r²SCAN+rVV10 run on monoclinic ZrGe2S5Te in No. 8 finished: Ge–neighbour distance averaged over the 6 closest atoms = 2.604 angstrom, Zr–neighbour distance averaged over the 6 closest atoms = 2.646 angstrom
PBEsol run on Sn4PbGeS2Te4 in Cm finished: Ge–neighbour distance averaged over the 6 closest atoms = 2.901 angstrom, Pb–neighbour distance averaged over the 6 closest atoms = 3.104 angstrom
r2SCAN run on monoclinic GeO2 (germanium oxide) in No. 12 finished: Ge–neighbour distance averaged over the 6 closest atoms = 1.894 angstrom
PBEsol run on monoclinic Pt4Al3Ge in No. 6 finished: Ge–neighbour distance averaged over the 6 closest atoms = 2.567 angstrom, Al–neighbour distance averaged over the 6 closest atoms = 2.559 angstrom
r2SCAN run on Sr2Pb2Ge2Sb3As in Cm finished: Ge–neighbour distance averaged over the 6 closest atoms = 3.095 angstrom, Pb–neighbour distance averaged over the 6 closest atoms = 3.204 angstrom
r2SCAN run on monoclinic Sc6SiGe2Se3 in No. 12 finished: Ge–neighbour distance averaged over the 6 closest atoms = 2.703 angstrom, Si–neighbour distance averaged over the 6 closest atoms = 2.693 angstrom
PBEsol run on triclinic Ir2SnGeTe8 in No. 2 finished: Ge–neighbour distance averaged over the 6 closest atoms = 2.839 angstrom